Within MS2, tetragonal barium titanium tin oxide (Ba₂TiSnO₆) (P4/mmm, no. 123) is found to have a calculated band gap of 2.2 eV.
B2 HfRu was studied in rSCAN, where its calculated band gap equals 0.0 eV.
cubic KNbO₃ was studied in GW (G0W0 from PBE), where its calculated band gap equals 2.6 eV.
Within HSE06@PBE, trigonal indium gallium selenide (InGa₇Se₈) (P3m1, no. 156) (under biaxial strain of -3% in the (0001) plane) is found to have a calculated band gap of 1.8 eV.
Within r2SCAN+rVV10, BaPbZr2O6 (P4/mmm) is found to have a calculated band gap of 3.8 eV.
Within GGA-PBE, trigonal Cd₂ZnS₂Se (P3m1, no. 156) is found to have a calculated band gap of 0.6 eV.
Within HSE, PbSrHf2O6 (P-6m2) is found to have a calculated band gap of 3.9 eV.
Within HSE, orthorhombic AlBN₂ (Amm2, no. 38) (at a pressure of 1 GPa) is found to have a calculated band gap of 3.8 eV.
Within DFT-LDA, trigonal magnesium cadmium zinc selenide (MgCd₂Zn₃Se₆) (P31m, no. 157) (+2.4% [1-100] uniaxial strain, lateral dimensions fixed) is found to have a calculated band gap of 0.9 eV.
monoclinic AuAsP₂O₇ (C2, no. 5) was studied in GGA-PBEsol, where its calculated band gap equals 2.0 eV.
monoclinic cadmium lead oxide (CdPbO₂) (P2₁/m, no. 11) was studied in rSCAN, where its calculated band gap equals 1.3 eV.
tetragonal TiSiO₄ (P-42₁m, no. 113) was studied in DFT-LDA, where its calculated band gap equals 1.5 eV.
Ca2SnTiO6 (P4/mmm) was studied in HSE, where its calculated band gap equals 3.3 eV.
GeSi2O6 (C222) (on the lattice of SnSi2O6) was studied in PBE0, where its calculated band gap equals 6.4 eV.
Within GGA-PBE, rhombohedral scandium indium oxide (Sc₃InO₆) (R3, no. 146) (uniaxially strained by -3.6% along [0001]) is found to have a calculated band gap of 3.7 eV.
Within DFT-LDA, rhombohedral niobium carbide (Nb₂C) (R-3m, no. 166) is found to have a calculated band gap of 0.0 eV. Experimentally, NbC0.5 (alloy, orthorhombic) has a band gap of 0 eV (a metal, no gap).
cubic Ge₇C (P-43m, no. 215) (under biaxial strain of +3% in the (001) plane) was studied in GGA-PBEsol, where its calculated band gap equals 0.0 eV.
Within GGA-PBEsol, cubic scandium indium nitride (ScIn₃N₄) (Pm-3m, no. 221) is found to have a calculated band gap of 0.2 eV.
epsilon-GaTe (P-6m2) was studied in HSE, where its calculated band gap equals 0.9 eV. Measurements on GaTe (layered, C2/m) find a band gap of 1.66 eV (300 K).
orthorhombic Fe-Co-Pt-Ni compound FeCoPtNi (Pmmm, no. 47) (ε_biax = +1.6% in the (010) plane, all other strains zero) was studied in GGA-PBEsol, where its calculated band gap equals 0.0 eV.
Within DFT-LDA, monoclinic yttrium aluminum oxide (YAl₃O₆) (C2/m, no. 12) (under biaxial strain of -3.6% in the (001) plane) is found to have a calculated band gap of 4.8 eV.
Within HSE, a freestanding sheet of lithium bismuth bromide (LiBiBr₄) is found to have a calculated band gap of 3.3 eV.
tetragonal W-Co-Ni compound W₂CoNi (P4/mmm, no. 123) was studied in LAK (remark: not the ground state), where its calculated band gap equals 0.0 eV.
Within HSE06@PBE, orthorhombic BiSeBr (Pnma, no. 62) (+1.6% [100] uniaxial strain, lateral dimensions fixed) is found to have a calculated band gap of 2.1 eV. When unstrained BiSeBr (Pnma) is measured, the optical gap is 1.54 eV (light polarised E perpendicular to c).